Simulation summary

## surface Si vacancy on Si-terminated ZrSi(010) (CrB structure), ideal cut, lowest-energy termination
DFT (r2SCAN) results
remark: not checked against measurements
Vineyard prefactor for hopping along [001]: 3.5 THz
ν_imag at the saddle point (magnitude), along [001]: 3.7 THz

## Pt vacancy on Al-terminated fluorite PtAl2(111), ideal cut, lowest-energy termination
DFT (r2SCAN) results
remark: not checked against measurements
Vineyard pre-exponential factor: 59 THz
magnitude of the imaginary frequency at the saddle point: 1.3 THz